Computed values

LDA gives ordered In0.5Al0.5P0.75As0.25 (P3m1, No. 156) a computed width of the largest electronic gap close to EF of 1.112 eV and a computed HOMO-LUMO energy gap ΔEHL of 1.112 eV.